Calculated properties

Compound, Space group, Case, Method, Remark, Result
wurtzite aluminium nitride, P6_3mc, "Ca_Al-Hf_Al associate, charge +1, spin 1/2, about C1 symmetry", PBEsol on HSE06 geometries, -, total spin-up minus spin-down population of the Al atoms 0.02 electrons; total spin-up minus spin-down population of the Ca atoms 0.05 electrons; total spin-up minus spin-down population of the Hf atoms 0.00 electrons; total spin-up minus spin-down population of the N atoms 0.94 electrons
α-aluminium oxide, R-3c, "Co_Al defect, charge -2, spin 1, about C3 symmetry", r²SCAN on HSE06 geometries, -, total spin-up minus spin-down population of the Al atoms 0.00 electrons; total spin-up minus spin-down population of the Co atoms 1.86 electrons; total spin-up minus spin-down population of the O atoms 0.14 electrons
HfO2, Pca21, "Al on Hf's site next to Sc on Hf's site, charge -1, spin 1/2, about C1 symmetry", hybrid DFT (HSE06), this charge is never the stable one; the electron may be partly the host's own, total spin-up minus spin-down population of the Al atoms -0.01 electrons; total spin-up minus spin-down population of the Hf atoms -0.01 electrons; total spin-up minus spin-down population of the O atoms 1.02 electrons; total spin-up minus spin-down population of the Sc atoms 0.00 electrons